At the HSE06 level, cubic NbCo₄Al (No. 216) (uniaxial [001] strain of +1.5%) shows a calculated band gap of 0.00 eV.

At the LDA level, cubic TaPtTl (No. 216) shows a volume of 19.8 Å³/atom.

At the PBEsol level, tetragonal BaAcO₂Br (No. 107) shows a mean electronic relative permittivity of 4.086, a long-wavelength refractive index (mean over directions) of 2.021 and a birefringence (extraordinary less ordinary index) of -0.114.

At the HSEsol level, cubic TiMnRhGe (No. 216) shows a mean electron effective mass of 3.64 m_e.

At the SevenNet-l3i5 (machine-learned potential) level, HfTiSnO6 (P312) shows a formation energy of -2.65 eV/atom.

At the BLYP level, tetragonal Pt₂CuAl (No. 99) shows a volume of 15.5 Å³/atom.

At the r2SCAN level, tetragonal Mg₃BN₃ (No. 123) (uniaxial [001] strain of -2.4%) shows a calculated smallest direct gap of 0.621 eV.

At the PBEsol level, tetragonal KNaZrCl₆ (No. 82) shows a highest zone-centre vibration of the computed cell of 322.7 cm⁻¹.

At the r²SCAN+rVV10 level, rhombohedral LiFePb₂O₆ (No. 146) shows a volume of 11.2 Å³/atom.

At the HSE06+D3(BJ) level, monoclinic TiPtSTe₃ (No. 6) shows a density of states within about 0.2 eV of the Fermi level of 0.094 states/eV per atom, a shear modulus (Hill average) of 28.71 GPa, a Young's modulus (Hill average) of 71.65 GPa and a Poisson's ratio (Hill average) of 0.248.

According to PBEsol, rock salt PbS (-1% (111) biaxial strain) (remark: doubtful: the gap is so narrow that the bands may be crossed or inverted) has a calculated band gap of 0.03 eV. Measurements on unstrained PbS (galena, Fm-3m) find a band gap of 0.4 eV.

At the SCAN+rVV10 level, Hf3Te (Pm-3n) shows a density of states within about 0.2 eV of the Fermi level of 1.027 states/eV per atom.

At the PET-OMat-S (machine-learned potential) level, tetragonal ScPtZn (No. 107) shows a bulk modulus of 116 GPa.

According to SevenNet-0 (machine-learned potential), hexagonal ZrNiCdAl (No. 187) has a lowest optical phonon at the zone centre (negative if imaginary) of 85.88 cm⁻¹.

According to PET-OMat-S (machine-learned potential), AgCu (P63/mmc) has a volume of 17.0 Å³/atom.

According to PET-OMAD-S (machine-learned potential), hexagonal NaBeP (No. 187) (remark: without LO-TO splitting) has a highest zone-center phonon frequency of 646 cm-1.

At the SevenNet-l3i5 (machine-learned potential) level, monoclinic KAgO₂ (No. 15) shows a formation energy of -0.67 eV/atom.

At the B3PW91 level, ZnCdSn2O6 (R3) shows a calculated smallest direct gap of 2.955 eV.

At the HSE06 level, tetragonal RuPtNiAl₃ (No. 99) shows a density of states within about 0.4 eV of the Fermi level of 0.216 states/eV per atom.

According to LDA, Bi2STeCl2 (P3m1) has a hole mass (harmonic mean over directions) of 1.001 m_e, a shear modulus (Hill average) of 14.00 GPa, a Young's modulus (Hill average) of 35.90 GPa, an elastic constant C11 of 61.20 GPa and an elastic constant C12 of 24.06 GPa.

According to PBEsol, rhombohedral NaLaS₂ (No. 166) has a lowest optical phonon at the zone centre (negative if imaginary) of 112.7 cm⁻¹, a mean electronic relative permittivity of 5.351, a long-wavelength refractive index (mean over directions) of 2.313 and a birefringence (extraordinary less ordinary index) of -0.294.

At the MS2 level, cubic Sr₂AgAs (No. 225) (fixed Ba₂AgAs cell) shows a calculated band gap of 0.19 eV.

According to PET-MAD-S 1.6 (machine-learned potential), Bi2GeO5 (Cmc21) (+3% biaxial strain in the (001) plane) has an energy relative to the unstrained cell of 12.79 meV/atom and a mean in-plane stress, positive in tension of 4.329 GPa.

At the TM level, trigonal In₄B₂As₃Sb₃ (No. 156) (fixed Ga₄B₂As₃Sb₃ cell) shows a density of states within about 0.4 eV of the Fermi level of 0.250 states/eV per atom.